{"compound": "orthorhombic Sc6Pt5", "space_group": "Immm", "method": "r2SCAN", "product of resistivity and electron mean free path along the least favourable axis [×10⁻¹⁶ Ω m²]": 34.1}
{"compound": "BaLa5Sb6", "space_group": "C2/m", "method": "r2SCAN+rVV10", "product of resistivity and electron mean free path along the least favourable axis [×10⁻¹⁶ Ω m²]": 39.8}
{"compound": "orthorhombic BaMgAu2", "space_group": "Pnma", "method": "r2SCAN", "product of resistivity and electron mean free path along the least favourable axis [×10⁻¹⁶ Ω m²]": 28.3}
{"compound": "hexagonal LaAuZn", "space_group": "P63/mmc", "method": "r2SCAN", "product of resistivity and electron mean free path along the least favourable axis [×10⁻¹⁶ Ω m²]": 16.0}
{"compound": "orthorhombic Mg2Pd5As", "space_group": "Pbam", "method": "r2SCAN", "product of resistivity and electron mean free path along the least favourable axis [×10⁻¹⁶ Ω m²]": 24.8}
{"compound": "tetragonal Ba2Ag3InSn4", "space_group": "P-4m2", "method": "r2SCAN", "product of resistivity and electron mean free path along the least favourable axis [×10⁻¹⁶ Ω m²]": 50.3}
{"compound": "HfZrTa2Sn2", "space_group": "I4mm", "method": "r2SCAN", "product of resistivity and electron mean free path along the least favourable axis [×10⁻¹⁶ Ω m²]": 19.3}
{"compound": "orthorhombic BaSr2Ga", "space_group": "Cmcm", "method": "r2SCAN", "product of resistivity and electron mean free path along the least favourable axis [×10⁻¹⁶ Ω m²]": 172, "spin polarisation of the current [%]": -21}
{"compound": "hexagonal Zr3Ir2In3", "space_group": "P-62m", "method": "r2SCAN", "product of resistivity and electron mean free path along the least favourable axis [×10⁻¹⁶ Ω m²]": 48.5}
{"compound": "CuMnI4", "space_group": "I-4", "method": "r2SCAN+U+rVV10", "product of resistivity and electron mean free path along the least favourable axis [×10⁻¹⁶ Ω m²]": 60.2, "spin polarisation of the current [%]": 100}
{"compound": "tetragonal Cu4CoS4", "space_group": "I-42m", "method": "r2SCAN", "product of resistivity and electron mean free path along the least favourable axis [×10⁻¹⁶ Ω m²]": 296}
{"compound": "monoclinic SrNi3Zn9", "space_group": "C2/m", "method": "r2SCAN", "product of resistivity and electron mean free path along the least favourable axis [×10⁻¹⁶ Ω m²]": 16.2}
{"compound": "rhombohedral Sc4Zr3TaN8", "space_group": "R-3m", "method": "r2SCAN", "product of resistivity and electron mean free path along the least favourable axis [×10⁻¹⁶ Ω m²]": 14.8}
{"compound": "orthorhombic Y2RhIr4B4", "space_group": "Fmmm", "method": "r2SCAN", "product of resistivity and electron mean free path along the least favourable axis [×10⁻¹⁶ Ω m²]": 35.4}
{"compound": "orthorhombic DyPtSi", "space_group": "Pnma", "method": "r2SCAN", "product of resistivity and electron mean free path along the least favourable axis [×10⁻¹⁶ Ω m²]": 25.6}
{"compound": "tetragonal MoPt14Zn", "space_group": "P4/mmm", "method": "r2SCAN", "product of resistivity and electron mean free path along the least favourable axis [×10⁻¹⁶ Ω m²]": 13.9}